Computed values

Task: estimate the HSE06 hybrid DFT result for antimony substituting for lanthanum in hexagonal lanthanum(III) oxide (charge -1, spin 1/2, about Cs symmetry, nucleus: La with 7 O at 2.33 to 2.79 Å, 3.93 Å from the atom with the most spin) (remark: this charge is never the stable one; the isotropic part lacks core polarization).
Answer: smallest-magnitude principal value of the ¹³⁹La hyperfine tensor 5.41 MHz, intermediate-magnitude principal value of the ¹³⁹La hyperfine tensor 5.67 MHz and eigenvalue of the ¹³⁹La hyperfine interaction tensor with the largest absolute value 10.7 MHz